Simulation summary

We ran r²SCAN+rVV10 on rock-salt CaO with 4 Sr for Ca in 16 formula units (one quasi-random cell, stress-free, space group Fmm2) (remark: not checked against measurements) and found that its average Ca bond length is 2.417 angstrom, its shortest Ca bond length is 2.331 angstrom, its ECoN(Ca) is 6, its maximum Ca displacement from the ideal position is 0.04 angstrom, its average Sr bond length is 2.493 angstrom and its shortest Sr bond length is 2.420 angstrom. We ran r²SCAN+rVV10 on perovskite CaTiO3 with 4 Bi for Ca and 4 Sc for Ti in 8 formula units (one quasi-random cell, stress-free, space group Cc) (remark: not checked against measurements) and found that its average Ca bond length is 2.439 angstrom, its shortest Ca bond length is 2.307 angstrom, its ECoN(Ca) is 6.2, its maximum Ca displacement from the ideal position is 0.40 angstrom, its average Bi bond length is 2.368 angstrom and its shortest Bi bond length is 2.253 angstrom.